Calculated properties

Task: estimate the r²SCAN+rVV10 result for V2SSeTe2 (P3m1).
Answer: density of states within about 0.4 eV of the Fermi energy 0.333 states/eV per atom, spin polarisation of the electronic states near the Fermi level -7.62 % and maximum spin magnetic moment on a single atom 1.054 μB

Q: What does LDA give for GeNiPdSi (P21, #4) (2/2 superlattice)?
A: The density of states within about 0.4 eV of the Fermi energy is 0.308 states/eV per atom.